Simulation summary

## an isolated pair of neutral He and Mo atoms, lowest electronic state found, spin-unrestricted
scalar-relativistic r²SCAN results
expectation value of S² (0.3 Å apart): 6.00
expectation value of S² (0.35 Å apart): 6.00
expectation value of S² (0.4 Å apart): 6.00
expectation value of S² (0.45 Å apart): 2.00
expectation value of S² (0.5 Å apart): 2.00
expectation value of S² (0.6 Å apart): 2.01

## an isolated pair of neutral K and Cd atoms, lowest electronic state found, spin-unrestricted
scalar-relativistic r²SCAN results
expectation value of S² (0.25 Å apart): 0.76
expectation value of S² (0.3 Å apart): 0.76
expectation value of S² (0.35 Å apart): 0.75
expectation value of S² (0.4 Å apart): 0.75
expectation value of S² (0.45 Å apart): 0.75
expectation value of S² (0.5 Å apart): 3.76

## isolated F⁰–Ti⁰ atom pair, spin-polarized (unrestricted), lowest state found
scalar-relativistic r²SCAN results
expectation value of S² (0.125 Å apart): 0.75
expectation value of S² (0.15 Å apart): 0.75
expectation value of S² (0.2 Å apart): 0.75
expectation value of S² (0.25 Å apart): 0.75
expectation value of S² (0.3 Å apart): 0.75
expectation value of S² (0.35 Å apart): 0.75

## isolated Cr⁰–Ba⁰ atom pair, spin-polarized (unrestricted), lowest state found
scalar-relativistic r²SCAN results
expectation value of S² (0.7 Å apart): 0.00
expectation value of S² (0.8 Å apart): 0.20
expectation value of S² (0.9 Å apart): 0.00
expectation value of S² (1 Å apart): 0.00
expectation value of S² (1.1 Å apart): 0.00
expectation value of S² (1.2 Å apart): 2.01

## an isolated pair of neutral Ti and As atoms, lowest electronic state found, spin-unrestricted
scalar-relativistic r²SCAN results
expectation value of S² (2 Å apart): 0.81

## an isolated pair of neutral Cl and Zr atoms, lowest electronic state found, spin-unrestricted
scalar-relativistic r²SCAN results
expectation value of S² (1.2 Å apart): 3.76
expectation value of S² (1.3 Å apart): 3.76
expectation value of S² (1.4 Å apart): 0.76
expectation value of S² (1.5 Å apart): 0.76
expectation value of S² (1.6 Å apart): 0.77
expectation value of S² (1.8 Å apart): 0.79

## isolated V⁰–Cs⁰ atom pair, spin-polarized (unrestricted), lowest state found
scalar-relativistic r²SCAN results
expectation value of S² (2.2 Å apart): 12
expectation value of S² (2.4 Å apart): 12
expectation value of S² (2.6 Å apart): 12
expectation value of S² (2.8 Å apart): 12

## isolated N⁰–Co⁰ atom pair, spin-polarized (unrestricted), lowest state found
scalar-relativistic r²SCAN results
expectation value of S² (0.9 Å apart): 2.00
expectation value of S² (1 Å apart): 2.00
expectation value of S² (1.1 Å apart): 2.00
expectation value of S² (1.2 Å apart): 2.00
expectation value of S² (1.3 Å apart): 2.01
expectation value of S² (1.4 Å apart): 6.01

## an isolated pair of neutral K and Zn atoms, lowest electronic state found, spin-unrestricted
scalar-relativistic r²SCAN results
expectation value of S² (3 Å apart): 0.76
expectation value of S² (3.25 Å apart): 0.76

## isolated S⁰–Au⁰ atom pair, spin-polarized (unrestricted), lowest state found
scalar-relativistic r²SCAN results
expectation value of S² (1.3 Å apart): 0.76
expectation value of S² (1.4 Å apart): 0.76
expectation value of S² (1.5 Å apart): 0.76
expectation value of S² (1.6 Å apart): 0.76
expectation value of S² (1.8 Å apart): 0.76
expectation value of S² (2 Å apart): 0.76

## an isolated pair of neutral F and Pb atoms, lowest electronic state found, spin-unrestricted
scalar-relativistic r²SCAN results
expectation value of S² (0.6 Å apart): 3.76
expectation value of S² (0.7 Å apart): 0.76
expectation value of S² (0.8 Å apart): 0.76
expectation value of S² (0.9 Å apart): 3.76
expectation value of S² (1 Å apart): 3.76
expectation value of S² (1.1 Å apart): 0.76

## free pair of neutral krypton atoms, spin-polarized (unrestricted), lowest state found
scalar-relativistic r²SCAN results
expectation value of S² (0.7 Å apart): 2.00
expectation value of S² (0.8 Å apart): 2.00
expectation value of S² (0.9 Å apart): 2.00
expectation value of S² (1 Å apart): 2.00
expectation value of S² (1.1 Å apart): 2.00
expectation value of S² (1.2 Å apart): 2.00